Simulation summary

crystal  case  theory  remark  EB(Ni 2p3/2) (EF = 0, calibrated to one experimental line) [eV]
bare (111)-oriented nickel surface  surface Ni atom (bonded to 9 Ni, and to O of the adsorbate; level with the adsorbate-free surface's top heavy atom; one of 3 alike) beside reacted MoO2Cl2 (split into ClMoO2 (on Ni) and Cl (on Ni)), coverage 1.20 per nm²  PBEsol ΔSCF on r²SCAN+rVV10 geometries  its lab check passed, but had no case like this; its calibration, in a metal, may not carry over; other products may be lower; about the mean of a spin-split line  851.93